Crystal; System; Method; Remark; Bader partial charge on the reacting Si atom in the transition-state structure [e]; Bader partial charge on the reacting H atom in the transition-state structure [e]
amorphous SiO2 with 4.1 OH/nm²; reaction OH* + tBuCOOH → O2CtBu* + H2O (tBuCOOH = pivalic acid), slab cell with a surface area of 1.45 nm²; r²SCAN+rVV10; "one patch of a glass that a learned potential made; the saddle covers only part of the step; the slab has a lower form"; 3.35; 0.66